Calculated properties

We ran HSE06 hybrid DFT on a Si dangling bond (backed by three O) near the interface of SiO2 on Si(001) (model 4) (3.3 Å into the amorphous SiO2 from interface 1) (remark: one site in one model; its depth differs with its charge; this method missed its lab check) and found that its E(+1/0) − E$_V$, with E$_V$ of Si is 0.83 eV, its E$_{CBM}$(Si) − ε(+1/0) is 0.30 eV, its (+1/0) charge transition level above the VBM of amorphous SiO$_2$ is 4.30 eV and its E$_C$ − E$_t$ (+1/0, a-SiO$_2$) is 3.17 eV.
We ran HSE06 hybrid DFT on a threefold-coordinated Si atom (Si_2O≡Si•) near the interface of La-doped HfO$_2$/SiO$_2$ on Si(001) (0.5 Å into the Si from interface 1, the upper (001) face of Si against SiO2) (remark: one site in one model; this method failed its lab check) and found that its E(0/-1) − E$_V$, with E$_V$ of Si is 1.12 eV, its E$_{CBM}$(Si) − ε(0/-1) is 0.01 eV, its (0/-1) charge transition level above the VBM of amorphous SiO$_2$ is 5.04 eV, its E$_C$ − E$_t$ (0/-1, a-SiO$_2$) is 2.43 eV, its (0/-1) charge transition level above the VBM of amorphous HfO$_2$ is 3.46 eV and its E$_C$ − E$_t$ (0/-1, a-HfO$_2$) is 2.10 eV.